Computed values

We ran ωB97X-D3(BJ) on the gas-phase oxidative addition TaHCp2 + HBr → TaH2Cp2Br and found that its Ta Hirshfeld charge (first reactant) is 0.24 e, its length of the bromine–hydrogen bond that reacts in the second reactant is 1.42 Å, its Mayer bond order (MBO) of the reactive Br–H bond in the second reactant is 0.99 and its Br Hirshfeld charge (reactant 2) is -0.10 e.
When the gas-phase oxidative addition TaHCp2 + H2O → TaH2Cp2(OH) is calculated with ωB97X-D3(BJ), the Ta Hirshfeld charge (first reactant) is 0.24 e, the length of the oxygen–hydrogen bond that reacts in the second reactant is 0.96 Å, the Mayer bond order (MBO) of the reactive O–H bond in the second reactant is 1.00 and the O Hirshfeld charge (reactant 2) is -0.33 e.